Simulation summary

GGA-PBE predicts that orthorhombic barium tin titanium oxide Ba2SnTiO6 [Amm2] (on the lattice of Pb2SnTiO6) (remark: without LO-TO splitting) has an ω_max(Γ) of 704 1/cm. PW91 predicts that tetragonal intermetallic CoAl2 [I4/mmm] has a theoretical E_gap of 0.00 eV.